Task: estimate the r2SCAN result for FePd12Ti3 (space group P4/mmm, No. 123).
Answer: shear modulus 91.5 GPa, Young's modulus E 237 GPa, lateral contraction ratio ν 0.30, crystallographic density Dx 10.4 g/cc, bulk modulus −V(∂P/∂V) 194 GPa and universal anisotropy index (5G_V/GR + KV/KR − 6) 0.43

Q: What does HSE06 give for ClO2Pa (space group Cmcm, No. 63)?
A: The calculated bandgap energy is 4.4 eV.

Q: What does r2SCAN give for GeLa2Ni (space group P2_1/m, No. 11)?
A: The La 5d electron count per atom (filled states) is 2.2, the centroid of the occupied La 5d PDOS (EF = 0) is -1.78 eV, the La 4f electron count per atom (filled states) is 0.2, the centroid of the occupied La 4f PDOS (EF = 0) is -1.35 eV, the Ni 3d electron count per atom (filled states) is 8.8 and the centroid of the occupied Ni 3d PDOS (EF = 0) is -1.85 eV.

Q: What does r2SCAN give for BaGa4PdPt2 (space group R-3m, No. 166)?
A: The DOS at the Fermi level (SOC included) is 0.27 per eV per atom.

Task: estimate the r2SCAN result for IrNbSi (space group Pnma, No. 62).
Answer: unscreened Drude plasma energy 1.87 eV, smallest eigenvalue of the unscreened plasma frequency tensor 1.65 eV, first (lowest) plasmon energy 23.00 eV, solar absorptivity of the opaque material 45 %, daylight transmittance of a 10 nm film 17 % and width of the energy range where the principal components of Re ε differ in sign 0.00 eV

Task: estimate the r2SCAN result for YZrIr2Ga4 (space group Amm2).
Answer: electric field gradient Vzz at Y -7.49 ×10²¹ V/m², Y-site field-gradient asymmetry parameter 0.63, electric field gradient Vzz at Zr -8.11 ×10²¹ V/m², Zr-site field-gradient asymmetry parameter 0.60, Zr NQCC (absolute value) 34.5 MHz and Zr NQR frequency ν_NQR (highest line) 9.77 MHz

Q: What does r2SCAN+rVV10 give for K3S8TeY3 (space group R-3m, No. 166)?
A: The in-plane (ab) electron effective mass is 0.39 m_0 and the effective electron mass in the c direction is 1.3 m_0.

Task: estimate the r2SCAN+rVV10 result for Ag2Br5Na2 (space group Ima2, No. 46).
Answer: resistivity–mean free path product along the worst axis 53.8 ×10⁻¹⁶ Ω m²